HISS predicts that cubic TiAl3 (titanium trialuminide) (Pm-3m, cubic) (under an applied pressure of 12 GPa) (remark: without LO-TO splitting) has a top zone-centre optical mode of 418 cm-1.
MACE-MPA-0 (machine-learned potential) gives rhombohedral Ba3Sc4O9 (R-3, rhombohedral) (remark: without LO-TO splitting) a top zone-centre optical mode of 687 cm-1.
PBEsol+D3(BJ) predicts that SrCaZnBi2 (Cmc21) (remark: doubtful: the gap is so narrow that the bands may be crossed or inverted) has a theoretical band-gap energy of 0.1 eV.
r2SCAN0 gives orthorhombic CdHg2Zn2Se5 (Imm2, orthorhombic) a theoretical band-gap energy of 1.7 eV.
DFT (PBEsol) gives In2Te (C2/m) (remark: doubtful) an a of 13.11 Å.
r2SCAN meta-GGA gives rhombohedral CdZnSn2O6 (R3, rhombohedral) an electron effective mass m* of 0.21 m₀.
DFT (PBEsol) gives trigonal CaAg2Se2 (P-3m1, trigonal) an electron effective mass m* of 0.08 m₀.
optB88-vdW predicts that monoclinic Y4Hf3ZrBi4 (C2/m, monoclinic) has an electronic density of states near the Fermi level (within about 0.4 eV) of 0.969 states/eV per atom.
r2SCAN meta-GGA predicts that tetragonal MgHg4Se2Te3 (I-4m2, tetragonal) has a calculated density of 7.039 g cm⁻³, a ⟨dNN⟩ of 2.738 Å, an a of 4.531 Å, a c lattice constant of 31.43 Å and a ⟨d⟩ from the Hg site to its 4 NNs of 2.799 Å.
HSE06 hybrid DFT gives CdBe6S7 (R3m) a theoretical band-gap energy of 2.6 eV.
PET-OMAD-S (machine-learned potential) predicts that tetragonal ordered Mg0.2Zn0.8O (I4/mmm, tetragonal) (biaxial ε∥ = +1.5%, (100) plane) has a κl,avg (300 K) of 5.568 W/m-K, a basal-plane (⊥ c) lattice thermal conductivity at T = 300 K of 6.031 W/m-K and an average lattice thermal conductivity of the isotopically pure crystal at 300 K of 5.607 W/m-K.
DFT-LDA gives rhombohedral RbCrS2 (R3m, rhombohedral) (biaxial ε∥ = -1%, (10-10) plane) a magnetic moment of 0.8 Bohr magnetons per atom.
HSEsol predicts that cubic VIr (Pm-3m, cubic) has an electronic density of states near the Fermi level (within about 0.2 eV) of 0.618 states/eV per atom, a spin polarization near the Fermi level of 86.35 % and a largest on-site spin moment of 1.581 μB.
PET-OMat-S (machine-learned potential) gives LiN3 (R-3m) (remark: doubtful: the cell is unstable against strain in DFT) an elastic stiffness coefficient c44 of 7.68 GPa, a Voigt-Reuss-Hill Poisson ratio ν_VRH of 0.295, a polycrystalline longitudinal sound velocity of 5.450 km/s, a S-wave velocity of the polycrystalline material of 2.940 km/s and a Debye temperature from elastic constants of 436.0 K.
r2SCAN meta-GGA predicts that orthorhombic Na2Li4PSb (Pmm2, orthorhombic) has a ΔEf of -0.6 eV atom⁻¹.
HSE06 hybrid DFT gives trigonal Ba2CaSrTaNbO9 (P3m1, trigonal) (remark: doubtful: it includes the strain energy of another functional's geometry) a Ba3SrTaNbO9–Ca3SrTaNbO9 mixing energy (P3m1 endmembers as reference) of 15.82 meV/atom.